crystal, symmetry, method, atomic volume [Å³/atom]
OsAgO₃, "R3̄c, rhombohedral", DFT-r2SCAN, 11.3
PbDyLi₂, "Fm3̄m, cubic", DFT-r2SCAN, 20.1